surface reaction BN(C(CH₃)(NCH₃))(CH₃)(ads) → Me-amd(ads) + B(ads) on Ir(111), Me-amd: N,N'-dimethylacetamidinate by harmonic transition-state theory on r2SCAN+rVV10//rev-vdW-DF2 (remark: the same calculation in rev-vdW-DF2 missed its lab check on barriers) -> log10 of the forward rate constant in s⁻¹ (200 °C) -1.7, log10 of the forward rate constant in s⁻¹ (300 °C) 0.8, log10 of the forward rate constant in s⁻¹ (400 °C) 2.6, log10 of the backward rate constant in s⁻¹ (300 °C, per site at unit coverages) 7.0
amorphous 1:3:2 indium-gallium-zinc oxide, Ga atom (bonded to 4 O at 1.84 to 1.90 Å), quenched sample no. 1, free of defects by LAK on r2SCAN geometries (remark: such values missed their lab check; a learned potential made the glass) -> quadrupole coupling C_Q of ⁷¹Ga 11.7 MHz
single gas-phase pair of neutral O and Zn atoms, energetically lowest electronic state obtained by scalar-relativistic r2SCAN -> highest occupied orbital energy (0.9 Å apart) -6.85 eV, highest occupied orbital energy (1 Å apart) -7.09 eV, highest occupied orbital energy (1.1 Å apart) -7.34 eV, highest occupied orbital energy (1.2 Å apart) -7.18 eV, highest occupied orbital energy (1.3 Å apart) -6.91 eV, highest occupied orbital energy (1.4 Å apart) -6.65 eV
conversion of H₂O₂ and GeF(OH)₂(OSiH₃) to GeF(OH)₂(OOH) and SiH₃(OH) in an aqueous medium, purely implicit solvation in pure water, undissociated molecules at 1 M by DLPNO-CCSD(T)/CBS//B3LYP-D4 plus ωB97M-V/SMD solvation (remark: checked against only a few measurements) -> Gibbs energy of reaction at 25 °C 23.1 kJ/mol
amorphous Al₂O₃ surface with an OH density of 7.2 nm⁻², reaction GaCl3 → GaCl2* + Cl*, cell footprint 1.11 nm², gas pressure set to 10 Pa by transition-state theory on HSE06-D3(BJ)//r2SCAN+rVV10 (remark: r2SCAN+rVV10 missed its lab check on sticking probabilities; a higher saddle may lie on the way; includes a surface proton's move; one patch of a glass that a learned potential made; other bonds change too; the product can fall back, so it assumes a further step that takes 1 s; the slab has a lower form) -> log10 of the net rate per site in s⁻¹, ignoring competing reactions (150 °C) -5.2, log10 of the net rate per site in s⁻¹, ignoring competing reactions (250 °C) -4.3, log10 of the net rate per site in s⁻¹, ignoring competing reactions (350 °C) -3.7, log10 of the net rate per site in s⁻¹, ignoring competing reactions (450 °C) -3.2
reaction N2* → 2 N* on Si-terminated C49-TiSi2(021) (axes a < c < b) by r2SCAN+rVV10//rev-vdW-DF2 (remark: not checked against measurements) -> reaction energy (each species adsorbed separately) -2.51 eV
gas-phase reaction ZrI4 → ZrI3 + I by a collision-limit estimate on ωB97M(2)//PBE0-D3(BJ) with Lindemann falloff (remark: not checked against measurements) -> log10 of an upper bound on the rate constant in s⁻¹ (300 °C, in 100 Pa of N2) -13.7
the gas-phase dissociative electron attachment e⁻ + MoO(Me-amd)2 → MoO(Me-amd)⁻ + Me-amd, Me-amd: N,N'-dimethylacetamidinato by B2GP-PLYP-D3(BJ)//ωB97X-D3(BJ) (remark: not checked against measurements; a ground state's spin is unsure; spin-contaminated) -> thermochemical threshold energy at 0 K 4.77 eV
stack of α-In2Se3 (fourfold side down), α-In2Se3 (fourfold side up) and α-In2Se3 (fourfold side down) (bottom to top) in AbBcA CbAaC BcCaB stacking, stacking written from the bottom layer up, anion sites capitalized by LDA (remark: not checked against measurements) -> lattice constant (fixed at the lone layer's) 3.982 Å, electrostatic potential step (vacuum above minus below) -1295.1 mV, out-of-plane 2D polarization (positive upward) -11.467 pC/m
PH₃ on α-cristobalite SiO₂(101) with 4.9 single silanols per nm², adsorbed as the whole molecule, 0.61 per square nanometre by HSE06-D3//r2SCAN+rVV10 (remark: the same calculation in r2SCAN+rVV10 missed its lab check) -> adsorption energy (negative if bound) -0.40 eV
surface reaction OH(ads) → H(ads) + O(ads) on Si-terminated NbSi₂(10-12) by RPBE//rev-vdW-DF2 -> activation barrier from the adsorbed reactant 0.97 eV
Nb₂N [P-31m], substitutional Si on the Nb site by optB86b-vdW on r2SCAN geometries (remark: not checked against measurements) -> solution energy (against bulk Si and bulk Nb) 2.64 eV
HBr adsorbed on fluorinated monoclinic HfO2(-111), with 18.3 F per nm², coverage 0.76 per nm², intact by ωB97M-V//r2SCAN+rVV10 (remark: not checked against measurements; the surface is metastable, as it has a lower form) -> adsorption energy (negative if bound) -0.38 eV
dissociative electron ionisation of an isolated RuO₃F₂ molecule giving neutral RuO₃F, F⁺ and 2 outgoing electrons by ωB97M-V//ωB97X-D3(BJ) (remark: not checked against measurements; the double hybrid and the other functionals disagree; spin-contaminated) -> thermochemical threshold energy at 0 K 19.07 eV
CH₃CCH₂(ads) → CH₂CCH₂(ads) + H(ads) on ε-TaN(10-11) (N termination) by RPBE//rev-vdW-DF2 -> activation barrier from the adsorbed reactant 0.37 eV
a-InGaO (In:Ga = 1:1), O atom (bonded to 3 In and 1 Ga at 1.91 to 2.25 Å), quenched sample no. 1, free of defects by HSE06 on r2SCAN geometries (remark: such values missed their lab check; a learned potential made the glass) -> quadrupole coupling C_Q of ¹⁷O 3.08 MHz